Within PBEsol, aluminum tantalate (No. 65) is found to have a formation energy per atom of -2.98 eV per atom. Within PBEsol, antiperovskite Co3CuN is found to have a frequency of the lowest Γ-point optical mode (negative values denote imaginary frequencies) of 144.7 1/cm.